Calculated properties

When Ru at the Ta position (RuTa) in N6 Ta5 [P6_3/mcm] (energetically preferred site among the inequivalent ones) is calculated with r2SCAN, the Ru Bader charge is 0.99 e, the magnetic moment on the Ru atom is 0 μB, the Ω_rel is -0.6 Å3 and the shortest ruthenium-nitrogen distance is 2.15 angstrom.
When the H–Zn complex (H_i–Zn_Al) in wurtzite aluminum nitride (spin magnetic moments of 1 and 0 μB in charge states -1 and -2, respectively) is calculated with HSE06 (remark: one charge is never the lowest (negative U); the pair isn't bound at some charges; such values missed their lab check), the emission FWHM at 0 K for electron capture in charge state -1 is 0.80 eV and the emission bandwidth at 0 K for hole capture by a center of charge -2 is 0.64 eV.
When the H–Si complex (H_i–Si_La) in hexagonal lanthanum oxide (charge -2, C1 symmetry, atom: the defect's H, with 5 La and 7 O as neighbours) is calculated with r2SCAN (remark: the structure may be metastable in r2SCAN), the ωE (stiffest axis, all other atoms clamped) is 1083 cm⁻¹, the Einstein-oscillator wavenumber ν̃_E for one atom vibrating along its second-stiffest axis in an otherwise rigid lattice is 900 cm⁻¹ and the Einstein-oscillator wavenumber ν̃_E for one atom vibrating along its axis of smallest force constant in an otherwise rigid lattice is 779 cm⁻¹.
When the W–Al complex (WHf–AlZr) in ordered Hf0.5Zr0.5O2 [Pc] (polar orthorhombic phase, Hf and Zr in alternate (001) planes, charge -1, spin 1, about C1 symmetry, nucleus: O with 1 W at 2.05 Å, 1 Al at 2.08 Å, 1 Zr at 2.11 Å and 1 Hf at 2.24 Å, 2.05 Å from the atom with the most spin) is calculated with DD-PBE0 on HSE06 geometries, the Fermi contact hyperfine coupling a_iso of ¹⁷O is 1.02 MHz, the A_dip(¹⁷O) (A∥ = A_iso + 2A_dip) is 2.53 MHz, the e²qQ/h for ¹⁷O is -2.45 MHz and the integrated spin magnetization in the atom's Voronoi volume is 0.059 electrons.
When the etch step *InF2 + *O + HF(g) + H2O(g) → *InF2-F + *O-H + H2O(g) (HF splitting its H-F bond over InF2 and O, with H2O as the proton's relay) on fluorinated (111) surface of bixbyite In2O3 bearing 3.4 bridging fluorine atoms per square nanometer (simulation box with 1.78 nm² in-plane area) is calculated with r²SCAN+rVV10 (remark: not checked against measurements; no saddle was found; the barrier from the intact adsorbed state is unknown), the Ea from the start of the path is 0.00 eV and the effective activation energy Ea,eff (largest rise from any state to any subsequent state, desorption included) is 0.63 eV.
We ran r²SCAN-D4//ωB97X-D3(BJ) on the gas-phase dissociative ionization e⁻ + MgCp(vinyl) → Mg(vinyl)⁺ + Cp + 2 e⁻ (remark: not checked against measurements) and found that its 0 K thermochemical limit for the reaction is 10.27 eV.
We ran r²SCAN on PBEsol geometries on Sn randomly substituted for Ir in iridium (Ir) [Fm-3m] (concentration of 5.8 per 100 host sites) and found that its approximate Ir share of the projected DOS at the Fermi level is 99 % and its approximate Sn share of the projected DOS at the Fermi level is 1 %.
When the reaction Sn(acnac)* + 3 F* → Sn vacancy + SnF3(acnac)(g) (acnac = 4-iminopent-2-en-2-olate) at a top Sn atom (originally bonded to 5 O and 1 F) on fluorinated (110) surface of rutile SnO2 bearing 9.3 F atoms per nm² (periodic surface cell, 1.29 nm² in area) is calculated with HSE06-D3(BJ)//r²SCAN+rVV10 (remark: not checked against measurements; a state may be metastable; sensitive to the slab's thickness), the desorption energy (E_des) of the etch product is 5.05 eV.
When Bi_3/hydroxylated α-Al2O3(0001) with 15.3 μ-OH per nm² (no chemical reaction with the support) is calculated with rev-vdW-DF2 (remark: the same calculation in r2SCAN+rVV10 missed its lab check; the flat form isn't level), the energy change on going from the flat-lying to the heaped or upright form is 0.43 eV.
We ran HSE06 on r²SCAN geometries on a Ga atom (bonded to 4 O; 2.99 Å from the defect) at interstitial H (charge +1; as a hydroxyl; nearest metals Ga at 2.5 Å, In at 2.9 Å, In at 2.9 Å, Ga at 3.0 Å and Ga at 3.2 Å) in amorphous In-Ga oxide (In:Ga = 1:2) (remark: such values missed their lab check; a learned potential made the glass; the structure isn't a minimum in HSE06) and found that its C_Q(⁷¹Ga) is 21.8 MHz.
We ran r²SCAN+rVV10 on the etch step (*N)2(*NH)SiF + HF(g) → (*N)2SiF2···*NH2 (HF adding across the Si-N back bond (to *NH), with a neighbouring group of the surface as the proton's relay) on β-Si3N4(0001) passivated by 6.0 NH2 and 6.0 NH per nm² (periodic surface cell, 1.50 nm² in area) (remark: this method missed its lab check on barriers; a higher saddle may lie on the way; other bonds change too) and found that its ΔE‡ relative to the adsorbed state is 1.33 eV and its TS energy relative to separated reactants is 0.51 eV.
When a rearranged amorphous SiO2 surface with free OH at an adsorbed HCl coverage of 1.4 nm⁻² (periodic surface cell, 1.45 nm² in area) is calculated with r²SCAN+rVV10 (remark: a rebuilt layer, which a real surface needn't reach; one patch of a glass that a learned potential made), the vacuum potential energy step change from the unmodified surface, relative to the deep-slab potential is -0.05 eV.
We ran rev-vdW-DF2//r²SCAN+rVV10 on the removal of one surface atom as NbH(g) on H/NbN(100) with 2.6 H atoms nm⁻² adsorbed on the originally clean surface (periodic surface cell, 0.78 nm² in area) (remark: not checked against measurements; an upper bound) and found that its energy cost of removal at the easiest site found, with any ligands abstracted from the surface is 8.74 eV.
When a Ga atom (bonded to 4 O at 1.80 to 1.86 Å) in amorphous InGaO_x (In/Ga = 1/5) (pristine structure from quench run 3) is calculated with LAK on r²SCAN geometries (remark: such values missed their lab check; a learned potential made the glass), the C_Q(⁷¹Ga) is 10.0 MHz.
When an ordered monolayer of the phosphonic acid C8H19O3P (R-PO(OH)2 → RPO3* + H2, R = octyl) on Ta(110) (clean surface) (packing density 3.72 molecules/nm², 2 per supercell) is calculated with r²SCAN+rVV10 on rev-vdW-DF2 geometries (remark: not checked against measurements), the ΔE_rxn per molecule (vs uncoated surface + gas, negative if favourable) is -5.00 eV and the φ (uncoated substrate) is 5.01 eV.
We ran PBEsol on interfacial Sn in the Rh(111)/Si3N4(0001) coincidence interface (beta polymorph of Si3N4) (one solute per 1.56 nm² of interface, lattice-matched at 25:3 surface cells with a 30° twist, mismatch strain of 2% and 2% taken up by Si3N4) (remark: the same calculation in r2SCAN missed its lab check; an idealized interface, with no sites tried inside the Si3N4; the fracture surfaces are metastable) and found that its Rice-Wang change in work of separation per solute atom, solute on the Rh fracture surface (negative if embrittling) is -0.88 eV.